Calculations on the O–Ti complex (Oᵢ–Ti(Hf)) in ferroelectric orthorhombic hafnia (charge state +1, total spin 1/2, approximate point group C1) with hybrid DFT (HSE06) (remark: this charge is never the stable one; the electron may be partly the host's own) yield a total spin population on the Hf atoms of 0.00 electrons, a total spin population on the O atoms of 1.02 electrons and a total spin population on the Ti atoms of -0.01 electrons.